Simulation summary

At the r2SCAN+rVV10 level, monoclinic Ni₂VSe₃ [P2₁/m] shows a V/N of 18.2 Å³/atom. At the r²SCAN level, MgCu3 [P63/mmc] shows a Drude plasma frequency of 7.45 eV, an rms band velocity at the Fermi level of 10.2 ×10⁵ m/s, a product of resistivity and mean free path of 9.45 ×10⁻¹⁶ Ω m², a lowest free-carrier plasma energy of 6.92 eV, a ħω_p (max) of 8.40 eV and a ρ × λ (best axis) of 7.63 ×10⁻¹⁶ Ω m². According to r2SCAN+rVV10, C4H8GeO8 [P21/c] has a bulk/shear modulus ratio of 1.66, a speed of longitudinal sound waves of 4.35 km s⁻¹, a shear wave velocity of 2.51 km s⁻¹, an average acoustic velocity of 2.79 km s⁻¹, a θD of 407 K and a minimum lattice contribution to the thermal conductivity of 1.2 W m⁻¹ K⁻¹. At the HSE level, hexagonal RbNiCl₃ [P6₃/mmc] shows a calculated band gap Eg of 4.44 eV. According to r²SCAN, tetragonal MnCo₃ [I4/mmm] has an E_form of 0.03 eV atom⁻¹. According to r²SCAN, MgCuP [P-62m] has an interband threshold energy Eib of 1.49 eV, a solar absorptivity of the opaque material of 58 %, a visible light transmittance of a 10 nm film of 26 %, an energy width ΔE of the hyperbolic window of 0.00 eV and an avg. Im ε_inter for λ from 800 to 2500 nm of 0.40. At the r²SCAN level, CaCu2Ga2 [P4/nmm] shows an average Bader charge of Ca of 1.41 e, an average Bader charge of Cu of -0.52 e and an average Bader charge of Ga of -0.18 e. According to r2SCAN+rVV10, trigonal Rb₂Y₂Se₃S [P3m1] has a me* (∥ ab) of 0.52 m_0 and an electron effective mass along the c axis of 0.69 m_0. According to r²SCAN, RbHgIrF6 [P312] has a fluorine 2p occupation number per atom of 5.6 and an occupied F 2p band centre relative to the VBM of -5.02 eV. At the r2SCAN+U shifted to the HSE06 gap level, cubic CsNiPO₄·6H₂O [F-43m] shows a static refractive index n(0) of 1.52, an electronic contribution to the dielectric constant of 2.30, a refractive index at a wavelength of 589 nm of 1.53, an Abbe no. of 77, a photon energy hν at the 1 per micron onset of direct absorption of 6.48 eV and a calculated energy difference ΔE (absorption onset minus band gap) of 0.15 eV. According to r²SCAN, tetragonal Zr₆PtZn [I4/mmm] has an average Bader charge of Zr of 0.48 e, an average Bader charge of Pt of -2.04 e and an average Bader charge of Zn of -0.84 e. According to r²SCAN, VFe2Pd6 [Fmmm] (remark: metallic, and in good metals electrons carry most of the heat) has a bulk/shear modulus ratio of 2.82, a speed of longitudinal sound waves of 4.93 km s⁻¹, a shear wave velocity of 2.42 km s⁻¹, an average acoustic velocity of 2.72 km s⁻¹, a θD of 334 K and a minimum lattice contribution to the thermal conductivity of 0.92 W m⁻¹ K⁻¹. According to r²SCAN, trigonal BaAl₂GeSi [P3m1] has an ε2^inter(3 eV) of 19 and an ε2^inter(5 eV) of 9.3. At the r²SCAN level, monoclinic MnFe₃P₂ [Pm] shows an average Bader charge of Mn of 0.82 e, an average Bader charge of Fe of 0.36 e and an average Bader charge of P of -0.95 e. At the r²SCAN level, tetragonal Ta₄CoZn [P4/mcc] shows a Co NQCC (absolute value) of 13.3 MHz, a highest nuclear quadrupole resonance frequency of cobalt of 2.85 MHz, a Vzz at the Zn nucleus of 2.23 ×10²¹ V/m², an asymmetry parameter η of the Zn EFG tensor of 0.00, a Zn NQCC (absolute value) of 6.57 MHz and a highest nuclear quadrupole resonance frequency of zinc of 1.97 MHz. At the r²SCAN level, Zr2Fe2Ga [P4/mbm] shows a compression modulus of 114 GPa.